cubic CeO2, Bi on Ce's site / DD-RSH-CAM / d_min(Bi–O), q = +1: 2.25 Å / distance of the Bi atom from the lattice site, charge +1: 0.00 Å / d_min(Bi–O), q = 0: 2.20 Å / distance of the Bi atom from the lattice site, charge 0: 0.01 Å / d_min(Bi–O), q = -1: 2.44 Å / distance of the Bi atom from the lattice site, charge -1: 0.01 Å
reaction of Sn(OH)3Cl with H2O to form Sn(OH)4 and HCl in the gas phase / transition-state theory with Eckart tunneling on r²SCAN-D4//ωB97X-D3(BJ) (remark: the same calculation in ωB97M-V missed its lab check on rates) / log10 of the bimolecular rate constant in cm³/(molecule·s) at 100 °C (high-pressure limit): -18.4 / log10 of the bimolecular rate constant in cm³/(molecule·s) at 200 °C (high-pressure limit): -17.2 / log10 of the bimolecular rate constant in cm³/(molecule·s) at 300 °C (high-pressure limit): -16.6 / log10 of the bimolecular rate constant in cm³/(molecule·s) at 400 °C (high-pressure limit): -16.2
the aqueous cleavage of the Ge-O bond of GeH3-OH by acid hydrolysis with H3O⁺, 3 further explicit waters, etchant at 1 mol/L, associative path / ωB97M-V/C-PCM//B3LYP-D4 (remark: this method missed its lab check) / effective activation Gibbs energy at 25 °C (maximum rise above the lowest preceding minimum, reactants included): 33.4 kJ/mol / log10 of the pseudo-first-order Eyring rate constant per bond in s⁻¹ at 25 °C and 1 mol/L etchant: 6.9
As2Se3 with an amorphous structure, reaction As-As + H2 → As-H + H-As of one molecule with one As-As bond, at one 2.51 Å bond picked for a low transition state and as typical, with the attacked As bonded to 1 Se and 2 As, and the leaving As to 2 Se and 1 As at angles of 89° and 107° to the bond / rev-vdW-DF2 on r²SCAN+rVV10 geometries (remark: the same calculation in r2SCAN+rVV10 missed its lab check on reaction energies; a learned potential made the glass) / reaction energy relative to the gas-phase molecule and the pristine glass (negative = exothermic): 0.60 eV
IrO2 (iridium oxide) (P4_2/mnm), V_Ir–Cl complex, Cl at a site neighboring 4 O / r2SCAN / partial charge on chlorine from Bader analysis: 0.61 e / Cl Bader volume: 13.3 Å³
Al3Ni2 (P-3m1), fluorine interstitial (F_i), HF and H2 partial pressures of 1 bar each, compound formation neglected / PBEsol on rescaled r²SCAN geometries (remark: not checked against measurements) / log10 of the fluorine solubility (atoms per host atom) at 100 °C: -9.1 / log10 of the fluorine solubility (atoms per host atom) at 400 °C: -6.9 / log10 of the fluorine solubility (atoms per host atom) at 800 °C: -5.8
reaction of GeH3I with HI to form GeH2I2 and H2 in the gas phase / transition-state theory with Eckart tunneling on PW6B95-D3(BJ)//ωB97X-D3(BJ) (remark: the same calculation in ωB97M-V missed its lab check on rates) / log10 of the bimolecular rate constant in cm³/(molecule·s) at 100 °C (high-pressure limit): -32.5 / log10 of the bimolecular rate constant in cm³/(molecule·s) at 200 °C (high-pressure limit): -28.3 / log10 of the bimolecular rate constant in cm³/(molecule·s) at 300 °C (high-pressure limit): -25.6 / log10 of the bimolecular rate constant in cm³/(molecule·s) at 400 °C (high-pressure limit): -23.6
bare, unpassivated (110) GaAs, Al atom (bonded to 3 C, and to As of the surface) of intact adsorbed AlMe3, adsorption density 0.74 nm⁻² / r²SCAN+rVV10 / minimum Al–C bond length: 1.95 Å / d_max(Al–C): 2.29 Å / length of the Al-As bond to the substrate: 2.53 Å / vertical offset Δz from the highest non-H atom of the pre-adsorption surface: 1.9 Å
2H-tungsten diselenide, hydrogen interstitial (H_i), total spin moment of 0 μB in the +1 charge state and 1 μB in the 0 charge state / r2SCAN (remark: such energies were too low in their lab check) / optical ionization energy (vertical) for electron detrapping from charge 0: 0.24 eV / vertical emission energy for radiative hole capture at charge state 0: 0.84 eV
galena (lead sulfide) (Fm-3m), silver interstitial (Ag_i) / HSE06 (remark: a lower state may be missing; this method missed its lab check) / maximum stable charge state, q_max: 1 e / lowest stable charge state: 0.00 e
BaF2 (111), reaction Ba* + 2 F* + CH3OH(g) → Ba vacancy + BaF(OCH3)(g) + HF(g) at a top Ba atom (originally bonded to 7 F), lateral cell area of 1.48 nm² / RPBE//r²SCAN+rVV10 (remark: r2SCAN+rVV10 missed its lab check on which materials etch) / total reaction energy per atom removed: 5.06 eV
Hf0.5Zr0.5O2:(Y,F) in the polar Pca2₁ phase, 3.12% cation-site Y and 1.56% anion-site F, 0 GPa, one Zr16Hf15YO63F quasirandom supercell, spatially uniform +P to −P switching, tetragonal pathway / PBEsol (remark: not checked against measurements) / activation barrier for ferroelectric switching: 57.3 meV per formula unit / energy of the switched state referenced to the as-built state, dopants staying on the same sites: 4.0 meV per formula unit / P_sp (half the switching charge along c): 52.6 μC/cm2
N atom transfer from adsorbed CH3N to the Al-terminated NiAl(100) surface, leaving CH3* / optB88-vdW//rev-vdW-DF2 (remark: the same calculation in rev-vdW-DF2 missed its lab check) / activation energy from the adsorbed reactant: 1.73 eV
hydroxyl-covered monoclinic HfO2(-111) with OH densities of 2.3 nm⁻² (terminal) and 2.3 nm⁻² (bridging), intact adsorbed SiH2, adsorption density 0.76 nm⁻² / r²SCAN on r²SCAN+rVV10 geometries / adsorption-induced vacuum level shift ΔE_vac (relative to the surface without adsorbate): 0.07 eV
reaction CuI* + Al* → AlI* + Cu* on Al-terminated θ-CuAl2(001) precovered with 15.7 Al per nm², simulation cell of 1.46 nm² in the surface plane / harmonic transition-state theory on rev-vdW-DF2 (remark: this method missed its lab check on clean surfaces' barriers; the surface itself rearranges; an adsorbed state may be short-lived; the barrier may be too low, as DFT didn't follow the whole path; DFT didn't follow the whole path) / log10(k_rev/s⁻¹) at 300 °C, per site at unit coverages: 7.5
one H atom on free-standing monolayer 1H-MoS2 with O in place of one S of the upper face / transition-state theory on RPBE-D3(0) on r²SCAN+rVV10 geometries (remark: not checked against measurements; the atom probably desorbs more easily than it passes; rough, by a factor of ten or more; no tunnelling) / decadic log of the permeation rate constant (s⁻¹) from the landing site, approach from above, 25 °C: -7.9 / decadic log of the permeation rate constant (s⁻¹) from the landing site, approach from above, 400 °C: 3.8
cubic yttrium oxide (Ia-3), oxygen-germanium pair (O_i–Ge_Y), charge 0, spin 1/2, on the Y site with 6 O at a mean 2.28 Å, about C1 symmetry, nucleus: Y with 7 O at 2.17 to 3.03 Å, 2.17 Å from the atom with the most spin / r²SCAN on HSE06 geometries (remark: this charge is never the stable one) / Voronoi atomic spin population ρ: -0.010 electrons
otherwise H-terminated 4H-SiC(000-1) with bilayer steps, reaction H(g) + CH3* → CH4(g) (abstraction by a radical) at a surface Si atom at a step's edge, H on an adjacent Si, 2.62 nm² surface cell / transition-state theory on ωB97M-V//r²SCAN+rVV10 (remark: r2SCAN+rVV10 missed its lab check on barriers) / log10(rate/s⁻¹) per free site from the gas at 1 Torr, 1100 °C: 1.4 / log10(rate/s⁻¹) per free site from the gas at 1 Torr, 1350 °C: 2.1 / log10(rate/s⁻¹) per free site from the gas at 1 Torr, 1600 °C: 2.6
BN (F-43m), O on N's site next to S on N's site, in its lowest form at each charge / HSE06 (remark: the pair may not be bound; not checked against measurements) / formation enthalpy change ΔH_f of the defect (q = +2, E_F = E_VBM) at -1.5% hydrostatic volumetric strain: 387 meV / formation enthalpy change ΔH_f of the defect (q = +2, E_F = E_VBM) at +1.5% hydrostatic volumetric strain: -379 meV / formation energy shift for q = +2 at E_F = E_V under -2% in-plane biaxial strain on (001), energetically preferred orientation: 1004 meV / formation energy shift for q = +2 at E_F = E_V under +2% in-plane biaxial strain on (001), energetically preferred orientation: -429 meV / strain-induced shift in formation energy for the lowest-energy defect orientation, uniaxial stress along [110], -1% strain, q = +2, E_F = E_VBM: 292 meV / strain-induced shift in formation energy for the lowest-energy defect orientation, uniaxial stress along [110], +1% strain, q = +2, E_F = E_VBM: -117 meV
alpha-alumina, iridium dopant on an aluminum site (Ir_Al), charge -1, spin 1/2, about C1 symmetry, nucleus: O with 3 Al at 1.77 to 1.89 Å and 1 Ir at 2.20 Å, 2.2 Å from the atom with the most spin / HSE06 / a_iso(¹⁷O): -102 MHz / ¹⁷O anisotropic hfi parameter (A∥ − a)/2: -16.3 MHz / ¹⁷O NQCC: 2.20 MHz / EFG asymmetry parameter η: 0.49 / Voronoi atomic spin population ρ: 0.102 electrons / s-orbital spin population in the atom's PAW sphere: 0.011 electrons
clean C54-TiSi2(001), surface Ti atom (bonded to 8 Si, and to F of the adsorbate; 0.1 Å above the adsorbate-free surface's top heavy atom; one of 3 alike) beside reacted TaF5 (split into F4Ta (on Si and Ti) and F (on Ti)), adsorption density 0.64 nm⁻² / PBEsol ΔSCF on r²SCAN+rVV10 geometries (remark: its lab check passed, but had no case like this; the thin slab distorts; the surface is metastable, as it has a lower form; other products may be lower) / Ti 2p3/2 binding energy shift relative to the substrate peak: 0.76 eV
CoAl (cobalt aluminide) (Pm-3m), uniaxial tension along [111] superimposed on a constant hydrostatic tensile stress of 2 GPa, other stress components relaxed, stress and strain relative to the hydrostatic state / r2SCAN (remark: run without spin, though a magnetic state lies lower at the highest stress) / transverse strain along [1-10] at 1% tensile strain: -0.2 % / transverse strain along [1-10] at 2.5% tensile strain: -0.4 % / transverse strain along [1-10] at 5% tensile strain: -0.9 % / transverse strain along [1-10] at 7.5% tensile strain: -1.3 % / transverse strain along [1-10] at 10% tensile strain: -1.7 % / transverse strain along [1-10] at 12.5% tensile strain: -2.2 %
a free-standing (010) film of 6 cation layers cut from non-polar orthorhombic (Pbcn) ZrO2, indexed on a 5.0 × 5.6 × 5.2 Å cell, with 2 H2O taken up on each face per 26 Å² cell / LDA on r²SCAN+rVV10 geometries (remark: the same calculation in r2SCAN+rVV10 missed its lab check; the Pbcn crystal isn't quite a minimum; it may have no barrier to the lower form; only metastable) / E_surf (mean of both faces, relative to the crystal and free H2O at 0 K): -0.4 J/m²
ordered Hf0.5Zr0.5O2 (Pc), gold dopant on a hafnium site (Au_Hf), total spin moment of 1 μB in the 0 charge state and 0 μB in the -1 charge state / r2SCAN / mass-weighted displacement ΔQ between charge states 0 and -1: 3.31 amu^½ Å / maximum atomic displacement between charge states 0 and -1: 0.43 Å